First-principles data

When a C dopant on an O site neighboring a Ga dopant on a Zr site in monoclinic zirconium(IV) oxide (0 charge state, spin-1/2, at the O site with 3 Zr neighbors at an average distance of 2.09 Å, near-C1 symmetry) is calculated with PBEsol on HSE06 geometries (remark: this charge is never the stable one), the net spin magnetization summed over all C sites is 0.66 electrons, the net spin magnetization summed over all Ga sites is 0.01 electrons, the net spin magnetization summed over all O sites is 0.24 electrons and the net spin magnetization summed over all Zr sites is 0.09 electrons.

We ran PBEsol on HSE06 geometries on a Cl dopant on a C site neighboring a N dopant on a C site in 4H-carborundum (4H, charge state +1, S = 1/2, hh configuration on the C sublattice, approx. C1 symmetry) and found that its net spin magnetization summed over all C sites is 0.29 electrons, its net spin magnetization summed over all Cl sites is 0.02 electrons, its net spin magnetization summed over all N sites is 0.00 electrons and its net spin magnetization summed over all Si sites is 0.69 electrons.

We ran PBEsol on HSE06 geometries on Na on C's site in C (space group Fd-3m) (charge -2, spin 1/2, about C3v symmetry) (remark: not a gapped ground state in this method) and found that its net spin magnetization summed over all C sites is 0.94 electrons and its net spin magnetization summed over all Na sites is 0.06 electrons.

We ran DD-PBE0 on HSE06 geometries on C on O's site next to S on O's site in monoclinic HfO2 (space group P21/c) (charge -1, spin 1/2, on the O site with 4 Hf at a mean 2.20 Å and the O site with 3 Hf at a mean 2.08 Å, about C1 symmetry) (remark: this charge is never the stable one) and found that its net spin magnetization summed over all C sites is 0.50 electrons, its net spin magnetization summed over all Hf sites is 0.19 electrons, its net spin magnetization summed over all O sites is 0.10 electrons and its net spin magnetization summed over all S sites is 0.21 electrons.